Task: estimate the transition-state theory on optB88-vdW//r²SCAN+rVV10 result for the reaction [C7H7N]H* + Hf(NMe2)4 → [C7H7N]Hf(NMe2)3* + HNMe2 (Hf(NMe2)4 = tetrakis(dimethylamido)hafnium) at a full inhibitor layer of p-toluidine (bound by toluidine → C7H8N* + ½ H2; 1.9 per nm²) on Ru (0001), bare (A = 1.57 nm², P = 10 Pa) (remark: not checked against measurements; with estimated vibrations).
Answer: lg(r_net / s⁻¹) per site, competing pathways excluded, T = 150 °C -4.7, lg(r_net / s⁻¹) per site, competing pathways excluded, T = 250 °C -5.1 and lg(r_net / s⁻¹) per site, competing pathways excluded, T = 350 °C -5.3

Q: What does transition-state theory on rev-vdW-DF2//r²SCAN+rVV10 give for the reaction Mo(CO)6 → Mo(CO)5* + CO* at a full inhibitor layer of butylphosphonic acid (bound by BuPO3H2 → PC4H10O3* + ½ H2; 5.6 per nm²) on clean TiN(100) (A = 1.78 nm², P = 10 Pa) (remark: not checked against measurements; a surface atom is drawn up, over an unknown barrier; from a constrained structure, not a true saddle; its electronic state is in doubt; the final products' energy is unknown; with estimated vibrations)?
A: The lg(r_net / s⁻¹) per site, competing pathways excluded, T = 150 °C is -108.2, the lg(r_net / s⁻¹) per site, competing pathways excluded, T = 250 °C is -87.9 and the lg(r_net / s⁻¹) per site, competing pathways excluded, T = 350 °C is -74.1.